TiVSi2 (space group P2/m) by PET-OMAD-S (machine-learned potential) → bulk modulus B 153 GPa
Y2NiMg (space group P4/mmm) by PBEsol → bulk modulus B 57 GPa
LiCuHgSiS4 (space group I-4) by PET-MAD-S 1.6 (machine-learned potential) → bulk modulus B 57 GPa
CuAl3As2Se2 (space group P-4m2) by PBEsol → bulk modulus B 73 GPa